Within hybrid DFT (HSE06), NdNi4Cd in F-43m is found to have a theoretical energy gap of 0.00 eV. BaMgBiH in P4/nmm was studied in hybrid DFT (HSE06), where its V/N equals 26.6 Å³/atom. Within DFT-LDA, LaCaSi4 in I-4m2 is found to have a theoretical energy gap of 0.00 eV. Within DFT (PBEsol), ZrSc7Sn4 in I-42m is found to have a lowest optical phonon frequency at Γ (imaginary shown as negative) of 80.79 cm-1. Within DFT (r2SCAN), MgYScHfO6 in R3 ((0001) plane strained biaxially by -1.2%) is found to have a ΔE vs. the undeformed cell of 3.940 meV/atom and a mean in-plane stress (negative in compression) of -4.365 GPa. BaMg5P4 in P-3m1 (+1.5% uniaxial strain along [1-100]) was studied in MACE-MPA-0 (machine-learned potential), where its V/N equals 22.4 Å³/atom. CaLaNi2Si4 in Amm2 (at 6 GPa) was studied in r2SCAN+rVV10, where its electronic density of states near the Fermi level (within about 0.2 eV) equals 0.384 states/eV per atom. NaBeP in P4/nmm was studied in hybrid DFT (HSE06), where its enthalpy of formation equals -0.52 eV atom⁻¹.